iron palladium (R3̄m, No. 166), at p = 1.5 GPa
functional: MEAM (force field)
H − H(CsCl-type): -176.0 meV/atom

nitinol (R3̄m, No. 166), at p = 9 GPa
functional: MEAM (force field)
H − H(CsCl-type): 446.3 meV/atom